Simulation summary

Compound & Case & Functional & Shortest bond length of La at its most favorable position at the domain wall [Å] & La Bader charge at the energetically favoured wall site [e] & Shortest bond distance around La in the more stable domain [Å] & Bader charge on La in the energetically favoured domain [e] \\
\hline
La on the Hf sublattice paired with a missing O atom at the 180° ferroelectric domain wall on (100) in polar orthorhombic (Pca2₁) HfO$_{2}$ & with the tetragonal pattern reversed and the polar layers in register, charge +1, defect at (0, 0, 0) and (0.25, -0.25, 0.25) of the non-polar parent's cell, 3-fold O site, one defect per 51 Å² of wall & r2SCAN+rVV10 & 2.20 & 2.12 & 2.18 & 2.10 \\
La on the Ga site at the 180° domain boundary on the (10$\bar{1}$0) plane in wurtzite GaN & inversion domain boundary of zigzag IDB* type, charge state 0, wall area per defect 99 Å² & r2SCAN+rVV10 & 2.27 & 1.85 & 2.28 & 1.84 \\